Simulation summary

| formula | system | method | remark | result |
|---|---|---|---|---|
| heavily tin-doped Si3Ge (P-4m2) with 4.17% silicon-site substitution (1.5×10²¹ cm⁻³) | ordered alloy, periodic array of neutral dopants, site beside 2 Si and 2 Ge, at the undoped r2SCAN lattice, site symmetry mm2, no spin-orbit coupling | LAK on r2SCAN geometries | not checked against measurements; another form is close in energy, and other methods may prefer it | band velocity relative to the undoped band's (corrected for the array's band folding, conduction band, at the level that one electron per dopant would reach) 1; spectral weight kept by the unfolded band (conduction band, at the level that one electron per dopant would reach) 97 %; share of the band on Sn (conduction band, at the level that one electron per dopant would reach) 3.9 %; share of the band on the replaced atom before doping (conduction band, at the level that one electron per dopant would reach) 3.0 % |
| gas-phase reaction SnF → Sn + F | - | a collision-limit estimate on r2SCAN-D4//PBE0-D3(BJ) | not checked against measurements; spin-orbit coupling is treated only roughly | log10 of an upper bound on the high-pressure rate constant in s⁻¹ (200 °C) -37.5; log10 of an upper bound on the high-pressure rate constant in s⁻¹ (300 °C) -28.5; log10 of an upper bound on the high-pressure rate constant in s⁻¹ (400 °C) -22.1 |